Hf4AuZnC2 (11-20) in P-6m2, No. 187, film thickness 6.5 Å / HSE / calculated bandgap: 0.00 eV
BeZn3Te4 in I-42m, No. 121 / HISS / calculated smallest direct gap: 3.066 eV
ZrGeO4 in I41/amd, (110) surface, 11.9 Å film / r²SCAN / conduction band minimum below the vacuum level: 3.72 eV
BaLaZn2Si2 in P-3m1, No. 164 / r²SCAN / cell volume per atom: 24.6 Å³ per atom
Cs4Cl3Br in Pm-3m / DSH / calculated largest energy gap near the Fermi level: 8.104 eV / calculated E_LUMO − E_HOMO: 8.104 eV
B2 CoFe in Pm-3m, No. 221 / r²SCAN / density of states N(E) averaged over approximately EF ± 0.4 eV: 0.410 states/eV per atom / DOS spin polarization near EF: -36.80 % / largest local spin magnetic moment μ_spin: 3.102 μB [experiment: ordered moment = 3 μB (B2, for Fe, ordered alloy, approximate value, polarised neutron diffraction)]
YTaCo4B4 in P4/mmm, No. 123 / OFR2 / density of states N(E) averaged over approximately EF ± 0.4 eV: 0.507 states/eV per atom
YPt2Pd3 in C2/m / GGA-PBEsol / density of states N(E) averaged over approximately EF ± 0.4 eV: 0.821 states/eV per atom